First-principles data

Compound & Method & ΔE$_{seg}$ (bulk reference) [eV] \\
\hline
Se-on-Si substitution with 3 Ti, 2 Ge and 1 Si neighbours at the a-Ti$_{0.50}$(Si,Ge)0.50-on-Si$_{0.5}$Ge$_{0.5}$ contact (layer 1, site 1, sample 2) & PET-MAD (a learned potential, unrelaxed) & -1.33 \\